First-principles data

* kagome KV₃Sb₅, neutral Sb vacancy (6-fold site), periodic cell with 27 atoms: PBEsol DOS near EF (about ±0.4 eV) 0.661 states/eV per atom
* Ta (space group Pm-3n): MS-B86bl (remark: doubtful: the average over energy may be far from the value at the Fermi level itself, and can even change the other way) DOS near EF (about ±0.4 eV) 1.074 states/eV per atom
* Mg₂HfCu₉ (space group #166), substitutional Pt impurity at the Cu site (site 1 of 3), 1 in every 36 substituted: BEEF-vdW DOS near EF (about ±0.4 eV) 0.486 states/eV per atom
* B5N4As (space group Imm2): vdW-DF2 DOS near EF (about ±0.4 eV) 0.009 states/eV per atom
* BeAg₂SnSe₄ (space group #121), substitutional B impurity at the Be site, 1 in every 4 substituted: PBEsol DOS near EF (about ±0.4 eV) 0.208 states/eV per atom
* Ir₄Cu (space group #87), substitutional Ag impurity at the Ir site, doped with 25% silver: r²SCAN DOS near EF (about ±0.4 eV) 0.937 states/eV per atom
* PtPS (space group #198), substitutional Br impurity at the S site, 1 in every 16 substituted: MN12-L DOS near EF (about ±0.4 eV) 0.434 states/eV per atom
* MoPt₃Cu₂ (space group #123): r²SCAN DOS near EF (about ±0.4 eV) 0.624 states/eV per atom
* Sr₂Mg₃Ag₂ (space group #12), substitutional Zn impurity at the Mg site (next to 4 Ag and 2 Mg), 1 in every 12 substituted: r²SCAN DOS near EF (about ±0.4 eV) 0.509 states/eV per atom
* Pt2NiSi4 (space group R-3m), neutral Si vacancy (9-fold site), 28-atom cell: r²SCAN DOS near EF (about ±0.4 eV) 0.339 states/eV per atom
* Ca2Ag3Au5P4 (space group Pm): MS-B86bl DOS near EF (about ±0.4 eV) 0.187 states/eV per atom
* Ba4SrIn6 (space group P-6m2), neutral In vacancy (10-fold site), 33-atom cell: rMS-RPBEl DOS near EF (about ±0.4 eV) 0.678 states/eV per atom